[WC] L12 Pt3Ga: density of electronic states g(E) within roughly 0.2 eV on either side of the Fermi level = 0.662 states/eV per atom, average electron speed at the Fermi level = 3.503 10⁵ m/s
[HISS] tin carbide Sn9C (R3m, #160): density of electronic states g(E) within roughly 0.2 eV on either side of the Fermi level = 0.095 states/eV per atom